Computed values

formula; case; functional; remark; result
polar orthorhombic (Pca21) HfO2; biaxially strained (0%) (001) film, monodomain state, direction 1 the long axis and direction 3 the polar axis, with P measured from fluorite; r²SCAN; not checked against measurements; piezoelectric constant d33,f of a clamped film (along its normal) -3.11 pm/V
wurtzite AlN with Zn on 8.33% of the cation sites and Ti on 8.33% of the cation sites; (0001) film at 0% biaxial strain, one quasi-random Al40Zn4Ti4N48 cell, single domain; PBEsol; the same calculation in r2SCAN+rVV10 missed its lab check; piezoelectric constant d33,f of a clamped film (along its normal) 6.02 pm/V
Sc-substituted polar orthorhombic ZrO2 with Sc on 6.25% of cation sites and 1.56% of the O sites vacant to compensate it; (111) film, -2% biaxial strain, Zr30Sc2O63 SQS cell, single domain, axis 1 = long axis, axis 3 ∥ P (fluorite reference); PBEsol; not checked against measurements; piezoelectric constant d33,f of a clamped film (along its normal) -2.94 pm/V
wurtzite AlN doped with 33.3% In on the cation sites; (0001) growth plane, +2% biaxial strain, one quasi-random Al32In16N48 simulation cell, free of domain walls; r²SCAN; the same calculation in r2SCAN+rVV10 missed its lab check; piezoelectric constant d33,f of a clamped film (along its normal) 5.62 pm/V
(Ca, Ti)-codoped w-AlN with Ca on 8.33% and Ti on 8.33% of cation sites; (0001) growth plane, +3% biaxial strain, one quasi-random Al40Ca4Ti4N48 simulation cell, free of domain walls; r²SCAN; the same calculation in r2SCAN+rVV10 missed its lab check; piezoelectric constant d33,f of a clamped film (along its normal) 10.76 pm/V
wurtzite Al0.75Sc0.25N with B on 8.33% of the cation sites; (0001) film at +3% biaxial strain, one quasi-random Al32Sc12B4N48 cell, single domain; PBEsol; the same calculation in r2SCAN+rVV10 missed its lab check; piezoelectric constant d33,f of a clamped film (along its normal) 23.02 pm/V
polar orthorhombic (Pca21) Hf0.5Zr0.5O2; (001) film, +3% biaxial strain, Hf16Zr16O64 SQS cell, single domain, axis 1 = long axis, axis 3 ∥ P (fluorite reference); r²SCAN+rVV10; not checked against measurements; piezoelectric constant d33,f of a clamped film (along its normal) -7.51 pm/V
wurtzite AlN with Zn on 8.33% of the cation sites and Hf on 8.33% of the cation sites; (0001) film at +3% biaxial strain, one quasi-random Al40Zn4Hf4N48 cell, single domain; PBEsol; the same calculation in r2SCAN+rVV10 missed its lab check; piezoelectric constant d33,f of a clamped film (along its normal) 12.71 pm/V
Y-substituted polar orthorhombic HfO2 with Y on 6.25% of cation sites and 1.56% of the O sites vacant to compensate it; (001) film, -1% biaxial strain, Hf30Y2O63 SQS cell, single domain, axis 1 = long axis, axis 3 ∥ P (fluorite reference); r²SCAN+rVV10; not checked against measurements; piezoelectric constant d33,f of a clamped film (along its normal) -2.67 pm/V
Pca2₁ ZrO2 with 6.25% Ti on the cation sites; (111) film, 0% biaxial strain, Zr30Ti2O64 SQS cell, single domain, axis 1 = long axis, axis 3 ∥ P (fluorite reference); LDA; not checked against measurements; piezoelectric constant d33,f of a clamped film (along its normal) -1.33 pm/V
Pca2₁ Hf0.5Zr0.5O2 with 6.25% Ce on the cation sites; (001) film, -3% biaxial strain, Hf15Zr15Ce2O64 SQS cell, single domain, axis 1 = long axis, axis 3 ∥ P (fluorite reference); LDA; "not checked against measurements; functionals disagree widely"; piezoelectric constant d33,f of a clamped film (along its normal) -1.96 pm/V
Mg-substituted polar orthorhombic Hf0.5Zr0.5O2 with Mg on 6.25% of cation sites and 3.12% of the O sites vacant to compensate it; (001) film, +2% biaxial strain, Hf15Zr15Mg2O62 SQS cell, single domain, axis 1 = long axis, axis 3 ∥ P (fluorite reference); LDA; not checked against measurements; piezoelectric constant d33,f of a clamped film (along its normal) -4.05 pm/V
Pca2₁ HfO2 with 12.5% Ti on the cation sites; (001) film, -2% biaxial strain, Hf28Ti4O64 SQS cell, single domain, axis 1 = long axis, axis 3 ∥ P (fluorite reference); PBEsol; not checked against measurements; piezoelectric constant d33,f of a clamped film (along its normal) -1.55 pm/V
Sc-substituted polar orthorhombic Hf0.5Zr0.5O2 with Sc on 6.25% of cation sites and 1.56% of the O sites vacant to compensate it; (111) film, 0% biaxial strain, Hf15Zr15Sc2O63 SQS cell, single domain, axis 1 = long axis, axis 3 ∥ P (fluorite reference); r²SCAN+rVV10; not checked against measurements; piezoelectric constant d33,f of a clamped film (along its normal) -1.53 pm/V
wurtzite GaN with B on 16.7% of the cation sites; (0001) film at -3% biaxial strain, one quasi-random Ga40B8N48 cell, single domain; r²SCAN; the same calculation in r2SCAN+rVV10 missed its lab check; piezoelectric constant d33,f of a clamped film (along its normal) -0.67 pm/V
polar orthorhombic (Pca2_1) ZrO2, La on 6.25% of cation sites, Si on 3.12% of cation sites, compensating O vacancies on 1.56% of O sites; stress-free, one Zr29La2SiO63 SQS, monodomain, 1 = long axis, 3 = polarization direction with fluorite as the nonpolar reference; r²SCAN; "not checked against measurements; the polar phase is strongly distorted"; piezoelectric constant d33,f of a clamped film (along c) -5.24 pm/V
wurtzite AlN doped with 16.7% La on the cation sites; (0001) growth plane, +3% biaxial strain, one quasi-random Al40La8N48 simulation cell, free of domain walls; r²SCAN+rVV10; this method missed its lab check; piezoelectric constant d33,f of a clamped film (along its normal) 6.41 pm/V
polar orthorhombic (Pca2_1) HfO2, Al on 12.5% of cation sites, Ce on 6.25% of cation sites, compensating O vacancies on 3.12% of O sites; stress-free, one Hf26Al4Ce2O62 SQS, monodomain, 1 = long axis, 3 = polarization direction with fluorite as the nonpolar reference; HSE06; "not checked against measurements; the polar phase is strongly distorted"; piezoelectric constant d33,f of a clamped film (along c) -8.52 pm/V
wurtzite GaN with Sc on 8.33% of the cation sites; (0001) film at +1% biaxial strain, one quasi-random Ga44Sc4N48 cell, single domain; r²SCAN+rVV10; this method missed its lab check; piezoelectric constant d33,f of a clamped film (along its normal) 3.51 pm/V
wurtzite GaN with Y on 16.7% of the cation sites; (0001) film at +2% biaxial strain, one quasi-random Ga40Y8N48 cell, single domain; PBEsol; the same calculation in r2SCAN+rVV10 missed its lab check; piezoelectric constant d33,f of a clamped film (along its normal) 7.37 pm/V
Ga-substituted polar orthorhombic ZrO2 with Ga on 6.25% of cation sites and 1.56% of the O sites vacant to compensate it; (001) film, -1% biaxial strain, Zr30Ga2O63 SQS cell, single domain, axis 1 = long axis, axis 3 ∥ P (fluorite reference); LDA; not checked against measurements; piezoelectric constant d33,f of a clamped film (along its normal) -2.53 pm/V
Pca2₁ ZrO2 with 12.5% Ce on the cation sites; (111) film, +2% biaxial strain, Zr28Ce4O64 SQS cell, single domain, axis 1 = long axis, axis 3 ∥ P (fluorite reference); r²SCAN; not checked against measurements; piezoelectric constant d33,f of a clamped film (along its normal) -1.03 pm/V
Ca-substituted polar orthorhombic HfO2 with Ca on 3.12% of cation sites and 1.56% of the O sites vacant to compensate it; (111) film, +3% biaxial strain, Hf31CaO63 SQS cell, single domain, axis 1 = long axis, axis 3 ∥ P (fluorite reference); r²SCAN+rVV10; "not checked against measurements; functionals disagree widely"; piezoelectric constant d33,f of a clamped film (along its normal) 3.29 pm/V
Ca-substituted polar orthorhombic Hf0.5Zr0.5O2 with Ca on 3.12% of cation sites and 1.56% of the O sites vacant to compensate it; (111) film, -3% biaxial strain, Zr16Hf15CaO63 SQS cell, single domain, axis 1 = long axis, axis 3 ∥ P (fluorite reference); r²SCAN; not checked against measurements; piezoelectric constant d33,f of a clamped film (along its normal) -6.04 pm/V
wurtzite Al0.75Sc0.25N with Zr on 6.25% of the cation sites and compensating vacancies on 2.08% of the cation sites; (0001) film at 0% biaxial strain, one quasi-random Al32Sc12Zr3N48 cell, single domain; r²SCAN; the same calculation in r2SCAN+rVV10 missed its lab check; piezoelectric constant d33,f of a clamped film (along its normal) 12.07 pm/V
(Mg, Hf)-codoped w-GaN with Mg on 16.7% and Hf on 16.7% of cation sites; (0001) growth plane, -2% biaxial strain, one quasi-random Ga32Mg8Hf8N48 simulation cell, free of domain walls; LDA; the same calculation in r2SCAN+rVV10 missed its lab check; piezoelectric constant d33,f of a clamped film (along its normal) 3.69 pm/V
Pca2₁ HfO2 with 12.5% Ce on the cation sites; (111) film, -2% biaxial strain, Hf28Ce4O64 SQS cell, single domain, axis 1 = long axis, axis 3 ∥ P (fluorite reference); LDA; not checked against measurements; piezoelectric constant d33,f of a clamped film (along its normal) -2.69 pm/V
wurtzite GaN doped with 33.3% Lu on the cation sites; (0001) growth plane, 0% biaxial strain, one quasi-random Ga32Lu16N48 simulation cell, free of domain walls; r²SCAN; the same calculation in r2SCAN+rVV10 missed its lab check; piezoelectric constant d33,f of a clamped film (along its normal) 7.40 pm/V
wurtzite Al0.75Sc0.25N doped with 8.33% Ga on the cation sites; (0001) growth plane, -1% biaxial strain, one quasi-random Al32Sc12Ga4N48 simulation cell, free of domain walls; r²SCAN+rVV10; this method missed its lab check; piezoelectric constant d33,f of a clamped film (along its normal) 6.52 pm/V
(Zn, Zr)-codoped w-AlN with Zn on 8.33% and Zr on 8.33% of cation sites; (0001) growth plane, -1% biaxial strain, one quasi-random Al40Zn4Zr4N48 simulation cell, free of domain walls; LDA; the same calculation in r2SCAN+rVV10 missed its lab check; piezoelectric constant d33,f of a clamped film (along its normal) 5.14 pm/V
wurtzite Al0.75Sc0.25N doped with 16.7% La on the cation sites; (0001) growth plane, -2% biaxial strain, one quasi-random Al28Sc12La8N48 simulation cell, free of domain walls; r²SCAN; the same calculation in r2SCAN+rVV10 missed its lab check; piezoelectric constant d33,f of a clamped film (along its normal) 5.71 pm/V
polar orthorhombic (Pca21) HfO2 with Cr on 18.8% of the cation sites and compensating vacancies on 4.69% of the O sites; stress-free, one quasi-random Hf26Cr6O61 cell, single domain, axis 1 the long one and 3 along the polarization as counted from fluorite; LDA; not checked against measurements; piezoelectric constant d33,f of a clamped film (along c) -4.76 pm/V